| compound | symmetry | case | theory | remark | base-10 logarithm of the number of vacancies per host atom needed to bind half of the helium atoms at 100 °C | base-10 logarithm of the number of vacancies per host atom needed to bind half of the helium atoms at 400 °C | base-10 logarithm of the number of vacancies per host atom needed to bind half of the helium atoms at 800 °C |
|---|---|---|---|---|---|---|---|
| AlIr | Pm3̄m | V_Ir–He complex | r2SCAN+rVV10 on rescaled r2SCAN geometries | not checked against measurements; the real crystal is probably full of vacancies, unlike this ideal one | -58.8 | -32.4 | -20.2 |
| Al₃Ru₂ | I4/mmm | V_Ru–He complex | PBEsol on rescaled r2SCAN geometries | not checked against measurements | -36.7 | -20.6 | -13.1 |
| RuSi | Pm3̄m | V_Si–He complex | PBEsol on rescaled r2SCAN geometries | not checked against measurements | -59.6 | -32.9 | -20.5 |
| WSi₂ | I4/mmm | V_Si–He complex | PBEsol on rescaled r2SCAN geometries | not checked against measurements | -48.7 | -27.2 | -17.3 |